Calculated properties

hydroxylated α-Al2O3(0001), with 15.3 bridging OH per nm², reaction O-H* + (O)2TaCl3* → (O)3TaCl2* + HCl (later ligand exchange; following O-H* + TaCl5 → O-TaCl4* + HCl and then O-H* + O-TaCl4* → (O)2TaCl3* + HCl; the grafted Ta is bonded to two O and one OH of the surface), 1.37 nm² cell; transition-state theory on HSE06-D3(BJ)//r2SCAN+rVV10 (remark: r2SCAN+rVV10 missed its lab check on barriers; the products lie above the transition state); log_10 of the elementary rate constant k in s⁻¹ for passage over the barrier at T = 100 °C: 1.8; log_10 of the elementary rate constant k in s⁻¹ for passage over the barrier at T = 200 °C: 4.2; log_10 of the elementary rate constant k in s⁻¹ for passage over the barrier at T = 300 °C: 5.8; log_10 of the elementary rate constant k in s⁻¹ for passage over the barrier at T = 400 °C: 6.9